First-principles data

formula & system & theory & remark & result \\
\hline
the aqueous cleavage of the Sn-O bond of Sn(OH)-OSnOH (a cluster model of SnO) by water & 3 further explicit waters, in pure water, hydrolysis & r²SCAN-D4/SMD//B3LYP-D4 & this method missed its lab check; rough, as its top isn't a saddle; the metal has fewer neighbors than in many solids, so may react far more easily than its film; the metal may hold too few waters; ωB97M-V's barriers on metals are below measured ones; forms with a further bridge, which can be much lower, were left out & Gibbs energy barrier at 25 °C (largest rise from the reactants or any minimum reached first) 24.0 kJ/mol; log10 of the Eyring rate per bond in s⁻¹ (25 °C, in pure water) 8.6 \\
HF$_{2}$⁻/NH$_{4}$⁺ attack on the Si–N bond of Si(OSiH$_{3}$)(NH$_{2}$)$_{2}$–NHSiH$_{3}$ (SiON cluster model) in water & 1 M pre-complexed etchant, +3 explicit H2O, associative route & ωB97M-V/C-PCM//B3LYP-D4 & this method missed its lab check; probably overstates the barrier, as another protonated group would leave first; another path, with a much lower barrier, may be taken instead; ωB97M-V's Si-N barriers are far below those from measured etch rates & Gibbs energy barrier at 25 °C (largest rise from the reactants or any minimum reached first) 46.7 kJ/mol; log10 of the Eyring rate per bond in s⁻¹ (25 °C, 1 mol/L of preassociated etchant) 4.6 \\
aqueous cleavage of the Si-O bond of Si(C(CH3)3)(CH3)2-OSiH3 (a cluster model of a silylated oxide or low-k film) by F⁻ & 1 M etchant, 3 more waters treated explicitly, associative channel & r²SCAN-D4/SMD//B3LYP-D4 & this method missed its lab check & Gibbs energy barrier at 25 °C (largest rise from the reactants or any minimum reached first) 105.3 kJ/mol; log10 of the Eyring rate per bond in s⁻¹ (25 °C, 1 mol/L of etchant) -5.7 \\
aqueous cleavage of the Si-C bond of SiF3-C≡CH (a cluster model of a low-k film, as made or after a plasma) by acid hydrolysis with H3O⁺ & 1 M etchant, 3 more waters treated explicitly, associative channel & LC-ωPBE-D3(BJ)/SMD//B3LYP-D4 & this method missed its lab check; probably too high, as the hydronium must stay beside the bond & Gibbs energy barrier at 25 °C (largest rise from the reactants or any minimum reached first) 127.2 kJ/mol; log10 of the Eyring rate per bond in s⁻¹ (25 °C, 1 mol/L of etchant) -9.5 \\
Ge-Si oxidation reaction of Ge(OH)$_{3}$-SiH$_{3}$ (a molecular model of SiGe) with aqueous peroxyacetic acid & 3 extra explicit H2O, [etchant] = 1 M, multistep oxidation, not the lowest path found & PBE0-D3(BJ)/SMD//B3LYP-D4 & this method missed its lab check; ωB97M-V's barriers for Ge and SiGe are far above those from measured etch rates & Gibbs energy barrier at 25 °C (largest rise from the reactants or any minimum reached first) 68.3 kJ/mol \\
the aqueous cleavage of the Ge-Ge bond of Ge(OH)-Ge at a corner of a ten-atom cage cut from germanium and capped with H, as on a (111) face (a cluster model of germanium) by water & 3 further explicit waters, in pure water, an alternative to the lowest path found, direct path with no adduct & ωB97M-V/C-PCM//B3LYP-D4 & this method missed its lab check; rough, as a constrained structure stands in for a saddle; ωB97M-V's barriers for Ge and SiGe are far above those from measured etch rates & Gibbs energy barrier at 25 °C (largest rise from the reactants or any minimum reached first) 146.8 kJ/mol \\
Sn-N scission by HF at an oxidized Sn nitride surface (aqueous, cluster model SnF$_{3}$-NHSn(OH)$_{3}$) & explicit solvation by 3 further H2O, 1 mol dm⁻³ etchant, mechanism in which the metal first coordinates the new ligand & r²SCAN-D4/SMD//B3LYP-D4 & this method missed its lab check; rough, as its top isn't a saddle; the metal has fewer neighbors than in many solids, so may react far more easily than its film; the metal may hold too few waters; ωB97M-V's barriers on metals are below measured ones; forms with a further bridge, which can be much lower, were left out & Gibbs energy barrier at 25 °C (largest rise from the reactants or any minimum reached first) 100.7 kJ/mol; log10 of the Eyring rate per bond in s⁻¹ (25 °C, 1 mol/L of etchant) -4.8 \\
H$_{3}$PO$_{4}$-mediated Sc–O bond scission in the Sc$_{2}$O$_{3}$ model cluster Sc(OH)F(H$_{2}$O)-OSc(OH)$_{2}$(H$_{2}$O) in water & explicit solvation by 3 further H2O, 1 mol dm⁻³ etchant, mechanism in which the metal first coordinates the new ligand & ωB97M-V/C-PCM//B3LYP-D4 & this method missed its lab check; the metal has fewer neighbors than in many solids, so may react far more easily than its film; the metal may hold too few waters; ωB97M-V's barriers on metals are below measured ones; forms with a further bridge, which can be much lower, were left out & Gibbs energy barrier at 25 °C (largest rise from the reactants or any minimum reached first) 62.5 kJ/mol; log10 of the Eyring rate per bond in s⁻¹ (25 °C, 1 mol/L of etchant) 1.8 \\